Q: What does PBE give for the (10-10) surface of 2H-SiC (P63mc) (13.4 Å film, hydrogen-capped)?
A: The electron affinity χ is 2.3 eV.

Q: What does HSE06@PBE give for a (11-20) film of RbSrCO3F (about 8 Å thick)?
A: The computed band gap is 5.2 eV.

Task: estimate the PET-OMat-S (machine-learned potential) result for Sc substituting for Sn in SnMoS4 (P-6m2) (under -2% of biaxial strain in the (0001) plane, 1 in 4) (remark: doubtful: it includes the strain energy of another functional's geometry).
Answer: substitution energy -4.0 eV

Q: What does PBE give for the (010) surface of TaWMo (Fmm2) (4.6 Å film)?
A: The E_vac − E_F is 4.6 eV.

Task: estimate the PBE result for N substituting for O (3-fold site) in LaSc2RuO6 (R3) (1 of 24 replaced).
Answer: total magnetic moment per cell 5 μB and maximum local spin moment 1.162 μB

Q: What does MEAM (force field) give for a (11-20) slab of MnFe3 (R-3m) (thickness t = 4.8 Å)?
A: The surface energy γ is 2.1 J/m^2.

Task: estimate the r2SCAN result for Al substituting for Cd (next to 4 Se) in Cd4Se3Te (Pmm2) (dopant: Al, 25%) (remark: doubtful).
Answer: total magnetic moment per cell 0.303 μB and maximum local spin moment 0.077 μB

Task: estimate the MACE-MPA-0 (machine-learned potential) result for GaAl2NP2 (I-4m2).
Answer: V/N 17 Å³/atom